Computed values

We ran PBEsol on TiTa2Ru4Al (R-3m) and found that its lowest q = 0 optical phonon frequency ν_opt (minus sign if imaginary) is 109.4 cm^-1. When Zr6SiSb2 (P-62m) is calculated with PET-MAD-S 1.6 (machine-learned potential), the lowest q = 0 optical phonon frequency ν_opt (minus sign if imaginary) is 98.21 cm^-1. When YTi2Rh3 (P4/mmm) is calculated with PBEsol, the lowest q = 0 optical phonon frequency ν_opt (minus sign if imaginary) is 72.38 cm^-1. When WIrRh (P21/m) is calculated with PBEsol, the lowest q = 0 optical phonon frequency ν_opt (minus sign if imaginary) is 135.0 cm^-1. We ran MEAM (force field) on MnFe3Ni (I4mm) and found that its lowest q = 0 optical phonon frequency ν_opt (minus sign if imaginary) is 157.2 cm^-1. When CaPdIn2 (Cmcm) is calculated with PBEsol, the lowest q = 0 optical phonon frequency ν_opt (minus sign if imaginary) is 73.31 cm^-1. When KSrRhH6 (F-43m) is calculated with PBEsol, the lowest q = 0 optical phonon frequency ν_opt (minus sign if imaginary) is 119.8 cm^-1. We ran PBEsol on HfTiNbSn (P4mm) and found that its lowest q = 0 optical phonon frequency ν_opt (minus sign if imaginary) is 126.4 cm^-1. When VIrCoAl (F-43m) is calculated with SevenNet-0 (machine-learned potential), the lowest q = 0 optical phonon frequency ν_opt (minus sign if imaginary) is 15.73 cm^-1. We ran PBEsol on KCuFCl2 (I4/mcm) and found that its lowest q = 0 optical phonon frequency ν_opt (minus sign if imaginary) is -28.65 cm^-1. We ran PBEsol on Cu3Al4 (R3m) and found that its lowest q = 0 optical phonon frequency ν_opt (minus sign if imaginary) is 59.76 cm^-1. We ran PBEsol on Hf2Mo2C3 (C2/m) and found that its lowest q = 0 optical phonon frequency ν_opt (minus sign if imaginary) is 141.3 cm^-1. When LaGaSe2 (Pmc2_1) is calculated with PET-OMat-S (machine-learned potential), the lowest q = 0 optical phonon frequency ν_opt (minus sign if imaginary) is 61.27 cm^-1. We ran PBEsol on SrAuP (Immm) and found that its lowest q = 0 optical phonon frequency ν_opt (minus sign if imaginary) is 54.43 cm^-1. When YScPt2 (Fm-3m) is calculated with PBEsol, the lowest q = 0 optical phonon frequency ν_opt (minus sign if imaginary) is 48.52 cm^-1. We ran PBEsol on FeRhPd (P4/nmm) and found that its lowest q = 0 optical phonon frequency ν_opt (minus sign if imaginary) is 87.23 cm^-1. When NiCu4 (I4/mmm) is calculated with PET-OMat-S (machine-learned potential), the lowest q = 0 optical phonon frequency ν_opt (minus sign if imaginary) is 109.6 cm^-1. When RuCo2Ni (R3m) is calculated with PBEsol, the lowest q = 0 optical phonon frequency ν_opt (minus sign if imaginary) is 107.8 cm^-1. When HfPdCuSi2 (I-4m2) is calculated with PET-OMat-S (machine-learned potential), the lowest q = 0 optical phonon frequency ν_opt (minus sign if imaginary) is 104.6 cm^-1. When Au2Bi3 (P6_3/mmc) is calculated with PBEsol, the lowest q = 0 optical phonon frequency ν_opt (minus sign if imaginary) is 28.57 cm^-1. When Pd8InSn2 (Immm) is calculated with PBEsol, the lowest q = 0 optical phonon frequency ν_opt (minus sign if imaginary) is 57.50 cm^-1. When PtAu5Cu6 (Immm) is calculated with EAM (force field), the lowest q = 0 optical phonon frequency ν_opt (minus sign if imaginary) is 60.60 cm^-1. When Zr2AuZn (P4/mmm) is calculated with PBEsol, the lowest q = 0 optical phonon frequency ν_opt (minus sign if imaginary) is 89.39 cm^-1. When Ag2SiSeTe2 (Cmc2_1) is calculated with PBEsol, the lowest q = 0 optical phonon frequency ν_opt (minus sign if imaginary) is 22.70 cm^-1. We ran SevenNet-l3i5 (machine-learned potential) on Al2Si2O7 (P2_1/c) and found that its lowest q = 0 optical phonon frequency ν_opt (minus sign if imaginary) is 135.1 cm^-1. When Ti5Cu (Cmmm) is calculated with EAM (force field), the lowest q = 0 optical phonon frequency ν_opt (minus sign if imaginary) is 143.0 cm^-1. We ran EAM (force field) on Fe2Ni5 (C2/c) and found that its lowest q = 0 optical phonon frequency ν_opt (minus sign if imaginary) is 116.0 cm^-1. When PdAu4Ag4 (I4/mmm) is calculated with EAM (force field), the lowest q = 0 optical phonon frequency ν_opt (minus sign if imaginary) is 66.60 cm^-1. We ran PBEsol on Ca3Pd4Sn2 (C2/m) and found that its lowest q = 0 optical phonon frequency ν_opt (minus sign if imaginary) is 59.71 cm^-1. When RaGa2Br6 (R3) is calculated with rVV10, the lowest q = 0 optical phonon frequency ν_opt (minus sign if imaginary) is 26.26 cm^-1. When HfNbMnCo (F-43m) is calculated with PBEsol, the lowest q = 0 optical phonon frequency ν_opt (minus sign if imaginary) is 187.5 cm^-1. When K2N2Cl (C2/m) is calculated with PBEsol, the lowest q = 0 optical phonon frequency ν_opt (minus sign if imaginary) is 101.2 cm^-1.